rock-salt MgO, interstitial carbon, neutral charge state, spin moment 2 μ<sub>B</sub>, defect density 1×10²⁰ cm⁻³ by PBEsol (partly with r2SCAN force constants) + T-matrix and Boltzmann transport (remark: the same calculation in r2SCAN missed its lab check; leaves out scattering by the defect's spin or reorientation) → lattice thermal conductivity at 200 K 54.5 W/(m K), lattice thermal conductivity at 400 K 30.2 W/(m K), lattice thermal conductivity at 600 K 20.3 W/(m K)
zinc-blende AlAs in F-43m, interstitial Ni, neutral, 1e20 defects/cm³ by PBEsol (partly with r2SCAN force constants) + T-matrix and Boltzmann transport (remark: the same calculation in r2SCAN missed its lab check; rough, as an atom is too loosely held to be harmonic) → lattice thermal conductivity at 200 K 39.6 W/(m K), lattice thermal conductivity at 400 K 22.8 W/(m K), lattice thermal conductivity at 600 K 16.3 W/(m K)
rutile GeO<sub>2</sub> in No. 136, antimony replacing germanium, defects of charge +1 at 1×10²⁰ cm⁻³, no scattering by free electrons or holes, mean over crystal directions by HSE06 (partly with r2SCAN force constants) + T-matrix and Boltzmann transport (remark: the same calculation in r2SCAN missed its lab check on dopants that give free carriers; the defect's scattering is probably a little low) → lattice thermal conductivity at 200 K 81.0 W/(m K), lattice thermal conductivity at 400 K 34.1 W/(m K), lattice thermal conductivity at 600 K 21.8 W/(m K)
4H-SiC in No. 186, hafnium replacing silicon, 4H polytype, quasi-cubic Si site, charge q = 0, defect density 1 × 10²⁰ cm⁻³, orientation-averaged by HSE06 (partly with r2SCAN force constants) + T-matrix and Boltzmann transport (remark: the same calculation in r2SCAN missed its lab check; from a small supercell, whose images affect the defect strongly) → lattice thermal conductivity at 200 K 184 W/(m K), lattice thermal conductivity at 400 K 114 W/(m K), lattice thermal conductivity at 600 K 84.4 W/(m K)
alpha-Al<sub>2</sub>O<sub>3</sub> in No. 167, antimony replacing aluminum, neutral defects, 1 × 10²⁰ cm⁻³, directionally averaged by PBEsol (partly with r2SCAN force constants) + T-matrix and Boltzmann transport (remark: the same calculation in r2SCAN missed its lab check; may not be converged in the phonon mesh) → lattice thermal conductivity at 200 K 39.0 W/(m K), lattice thermal conductivity at 400 K 19.0 W/(m K), lattice thermal conductivity at 600 K 13.2 W/(m K)
beta-Si3N4 in P63/m, Ca on Si's site, charge -2, no free-carrier scattering, 1e20 defects/cm³, averaged over directions by r2SCAN + T-matrix and Boltzmann transport (remark: this method missed its lab check on dopants that give free carriers; the defect's scattering is probably a little low; this method makes the pure crystal's conductivity far too high) → lattice thermal conductivity at 200 K 70.2 W/(m K), lattice thermal conductivity at 400 K 46.4 W/(m K), lattice thermal conductivity at 600 K 36.0 W/(m K)
zinc-blende BP in No. 216, zirconium replacing boron, defect charge +1, Zr in a relaxed off-site position, scattering by free carriers excluded, 1e20 defects per cm³ by HSE06 (partly with r2SCAN force constants) + T-matrix and Boltzmann transport (remark: the same calculation in r2SCAN missed its lab check on dopants that give free carriers; from a small supercell, whose images affect the defect strongly) → lattice thermal conductivity at 200 K 198 W/(m K), lattice thermal conductivity at 400 K 103 W/(m K), lattice thermal conductivity at 600 K 77.4 W/(m K)
ZnInGaO4 in R3m, V on In's site, ordered model, charge +2, no free-carrier scattering, 1e20 defects/cm³, averaged over directions by r2SCAN + T-matrix and Boltzmann transport (remark: this method missed its lab check on dopants that give free carriers; the defect's scattering is probably a little low; the change in the bonds probably reaches beyond the atoms calculated; the real, disordered material conducts heat much less well) → lattice thermal conductivity at 200 K 29.3 W/(m K), lattice thermal conductivity at 400 K 13.9 W/(m K), lattice thermal conductivity at 600 K 9.33 W/(m K)
zinc-blende AlP in No. 216, antimony replacing phosphorus, 1 × 10²⁰ neutral defects per cubic centimeter by PBEsol (partly with r2SCAN force constants) + T-matrix and Boltzmann transport (remark: the same calculation in r2SCAN missed its lab check) → lattice thermal conductivity at 200 K 53.8 W/(m K), lattice thermal conductivity at 400 K 29.9 W/(m K), lattice thermal conductivity at 600 K 20.8 W/(m K)
zinc-blende InP, chlorine replacing phosphorus, charge +2, defect conc. 1E20 cm-3, w/o free-carrier scattering by PBEsol (partly with r2SCAN force constants) + T-matrix and Boltzmann transport (remark: the same calculation in r2SCAN missed its lab check on dopants that give free carriers; the defect's scattering is probably a little low) → lattice thermal conductivity at 200 K 26.0 W/(m K), lattice thermal conductivity at 400 K 14.6 W/(m K), lattice thermal conductivity at 600 K 10.1 W/(m K)
zinc-blende GaAs, germanium replacing gallium, charge +1, defect conc. 1E20 cm-3, w/o free-carrier scattering by PBEsol (partly with r2SCAN force constants) + T-matrix and Boltzmann transport (remark: the same calculation in r2SCAN missed its lab check on dopants that give free carriers; the defect's scattering is probably a little low) → lattice thermal conductivity at 200 K 54.8 W/(m K), lattice thermal conductivity at 400 K 24.6 W/(m K), lattice thermal conductivity at 600 K 15.3 W/(m K)
cubic ZnTe by HSE06 (partly with r2SCAN force constants) + Boltzmann transport (3- and 4-phonon and isotope scattering) (remark: well above measurements, though those samples conduct poorly) → lattice thermal conductivity at 200 K 29.3 W/(m K), lattice thermal conductivity at 300 K 17.9 W/(m K), lattice thermal conductivity at 400 K 12.5 W/(m K), lattice thermal conductivity at 600 K 7.40 W/(m K); vs measured: thermal conductivity = 0.18 W/(cm K) (cubic, 300 K)
C in No. 227, interstitial chlorine, charge +1, defect conc. 1E20 cm-3, w/o free-carrier scattering by PBEsol (partly with r2SCAN force constants) + T-matrix and Boltzmann transport (remark: the same calculation in r2SCAN missed its lab check on dopants that give free carriers; from a small supercell, whose images affect the defect strongly) → lattice thermal conductivity at 200 K 841 W/(m K), lattice thermal conductivity at 400 K 404 W/(m K), lattice thermal conductivity at 600 K 351 W/(m K)
AlSb in F-43m, Si on Sb's site, charge -1, no free-carrier scattering, 1e20 defects/cm³ by HSE06 (partly with r2SCAN force constants) + T-matrix and Boltzmann transport (remark: the same calculation in r2SCAN missed its lab check on dopants that give free carriers; the defect's scattering is probably a little low) → lattice thermal conductivity at 200 K 48.1 W/(m K), lattice thermal conductivity at 400 K 26.9 W/(m K), lattice thermal conductivity at 600 K 18.6 W/(m K)
BN in F-43m, As on B's site, charge +2, no free-carrier scattering, 1e20 defects/cm³ by r2SCAN + T-matrix and Boltzmann transport (remark: this method missed its lab check on dopants that give free carriers; the defect's scattering is probably a little low) → lattice thermal conductivity at 200 K 504 W/(m K), lattice thermal conductivity at 400 K 300 W/(m K), lattice thermal conductivity at 600 K 255 W/(m K)
bixbyite In2O3 in Ia-3, Hf on In's site, C2-symmetric In site, charge +1, no free-carrier scattering, 1e20 defects/cm³ by HSE06 (partly with r2SCAN force constants) + T-matrix and Boltzmann transport (remark: the same calculation in r2SCAN missed its lab check on dopants that give free carriers; the defect's scattering is probably a little low) → lattice thermal conductivity at 200 K 20.5 W/(m K), lattice thermal conductivity at 400 K 8.98 W/(m K), lattice thermal conductivity at 600 K 6.06 W/(m K)
zinc-blende GeSi, iron replacing germanium, ordered structure, charge state -1, 1 unpaired electron, free-carrier scattering neglected, defect concentration 1 × 10²⁰ cm⁻³ by r2SCAN + T-matrix and Boltzmann transport (remark: this method missed its lab check on dopants that give free carriers; leaves out scattering by the defect's spin or reorientation; rough, as its electronic state depends on the k-points; the real, disordered material conducts heat much less well) → lattice thermal conductivity at 200 K 35.3 W/(m K), lattice thermal conductivity at 400 K 25.9 W/(m K), lattice thermal conductivity at 600 K 21.0 W/(m K)
cubic BAs, carbon replacing boron, uncharged, spin moment 1 μ<sub>B</sub> per defect, 1e20 defects per cm³ by r2SCAN + T-matrix and Boltzmann transport (remark: this method missed its lab check; leaves out scattering by the defect's spin or reorientation; rough, as its electronic state depends on the k-points; sensitive to a small gap between the defect's levels) → lattice thermal conductivity at 200 K 299 W/(m K), lattice thermal conductivity at 400 K 191 W/(m K), lattice thermal conductivity at 600 K 149 W/(m K)
wurtzite ZnO, tantalum replacing zinc, defects of charge +3 at 1×10²⁰ cm⁻³, no scattering by free electrons or holes, mean over crystal directions by HSE06 (partly with r2SCAN force constants) + T-matrix and Boltzmann transport (remark: the same calculation in r2SCAN missed its lab check on dopants that give free carriers; the defect's scattering is probably a little low) → lattice thermal conductivity at 200 K 30.5 W/(m K), lattice thermal conductivity at 400 K 18.0 W/(m K), lattice thermal conductivity at 600 K 12.9 W/(m K)
alpha-BeO, vacancy on O's site, neutral defects, 1 × 10²⁰ cm⁻³, directionally averaged by HSE06 (partly with r2SCAN force constants) + T-matrix and Boltzmann transport (remark: the same calculation in r2SCAN missed its lab check; a lower structure may have been missed; this charge state may not be the stable one) → lattice thermal conductivity at 200 K 411 W/(m K), lattice thermal conductivity at 400 K 183 W/(m K), lattice thermal conductivity at 600 K 121 W/(m K)
β-Ga2O3 in C2/m, Li on Ga's site, tetrahedral Ga site, charge -2, no free-carrier scattering, 1e20 defects/cm³, averaged over directions by HSE06 (partly with r2SCAN force constants) + T-matrix and Boltzmann transport (remark: the same calculation in r2SCAN missed its lab check on dopants that give free carriers; the defect's scattering is probably a little low; the change in the bonds probably reaches beyond the atoms calculated) → lattice thermal conductivity at 200 K 22.6 W/(m K), lattice thermal conductivity at 400 K 10.7 W/(m K), lattice thermal conductivity at 600 K 7.14 W/(m K)
monoclinic ZrO2 in P21/c, interstitial H, charge +1, no free-carrier scattering, 1e20 defects/cm³, averaged over directions by HSE06 (partly with r2SCAN force constants) + T-matrix and Boltzmann transport (remark: the same calculation in r2SCAN missed its lab check on dopants that give free carriers; the defect's scattering is probably a little low; the host's anharmonic force constants fit less well than usual) → lattice thermal conductivity at 200 K 17.4 W/(m K), lattice thermal conductivity at 400 K 8.01 W/(m K), lattice thermal conductivity at 600 K 5.52 W/(m K)
wurtzite InN in P63mc, Sb on In's site, charge +2, no free-carrier scattering, 1e20 defects/cm³, averaged over directions by HSE06 (partly with r2SCAN force constants) + T-matrix and Boltzmann transport (remark: the same calculation in r2SCAN missed its lab check on dopants that give free carriers; the defect's scattering is probably a little low) → lattice thermal conductivity at 200 K 131 W/(m K), lattice thermal conductivity at 400 K 64.6 W/(m K), lattice thermal conductivity at 600 K 42.8 W/(m K)
wurtzite AlN in P63mc, averaged over directions by r2SCAN + Boltzmann transport (3- and 4-phonon and isotope scattering) (remark: only informally compared with measurements) → lattice thermal conductivity at 200 K 743 W/(m K), lattice thermal conductivity at 300 K 345 W/(m K), lattice thermal conductivity at 400 K 222 W/(m K), lattice thermal conductivity at 600 K 130 W/(m K); vs measured: thermal conductivity = 2.5 W/(cm K) (single crystal, 300 K, grown by sublimation)
zinc-blende InAs, fluorine replacing arsenic, defect charge +2, F in a relaxed off-site position, scattering by free carriers excluded, 1e20 defects per cm³ by r2SCAN + T-matrix and Boltzmann transport (remark: this method missed its lab check on dopants that give free carriers; the defect's scattering is probably a little low; the host's gap nearly or wholly closes in this functional; rough, as a distortion around the defect is nearly unstable) → lattice thermal conductivity at 200 K 10.4 W/(m K), lattice thermal conductivity at 400 K 6.36 W/(m K), lattice thermal conductivity at 600 K 4.66 W/(m K)
hexagonal GaN, interstitial hydrogen, defects of charge +1 at 1×10²⁰ cm⁻³, no scattering by free electrons or holes, mean over crystal directions by PBEsol (partly with r2SCAN force constants) + T-matrix and Boltzmann transport (remark: the same calculation in r2SCAN missed its lab check on dopants that give free carriers; the defect's scattering is probably a little low; rough, as an atom is too loosely held to be harmonic) → lattice thermal conductivity at 200 K 127 W/(m K), lattice thermal conductivity at 400 K 72.7 W/(m K), lattice thermal conductivity at 600 K 53.2 W/(m K)
tetragonal rutile SnO<sub>2</sub>, yttrium replacing tin, defects of charge -1 at 1×10²⁰ cm⁻³, no scattering by free electrons or holes, mean over crystal directions by HSE06 (partly with r2SCAN force constants) + T-matrix and Boltzmann transport (remark: the same calculation in r2SCAN missed its lab check on dopants that give free carriers; the defect's scattering is probably a little low) → lattice thermal conductivity at 200 K 65.1 W/(m K), lattice thermal conductivity at 400 K 30.0 W/(m K), lattice thermal conductivity at 600 K 19.5 W/(m K)